| compound | space group | system | functional | remark | result |
|---|---|---|---|---|---|
| CuK2F2Br2 | C2/m, #12 | - | PBEsol+U | - | magnetic moment 0.14 μ_B/atom |
| Cu2LaSi | R-3m, #166 | cell parameters taken from LaNi2Si | DFT (PBEsol) | without LO-TO splitting | highest phonon wavenumber at q = 0 (without LO–TO splitting) 379 cm^-1 |